Simulation summary

At the PBEsol ΔSCF on r²SCAN+rVV10 geometries level, a C atom (in C12H31GaN3; bonded to 2 H, N and C; C-N 1.47 Å, C-C 1.52 Å; one of 4 alike) of reacted Ga(NEt2)3 (turned into C12H31GaN3 (with H from the slab, on O)) on (101) surface of α-cristobalite SiO2 with a single-silanol density of 4.9 nm⁻² (adsorbed at an areal density of 0.61/nm²) (remark: not checked against measurements; other products may be lower) shows a core-level C 1s binding-energy shift (relative to C bonded to 2 H, N and C in gaseous Ga(NEt2)3) of 0.12 eV.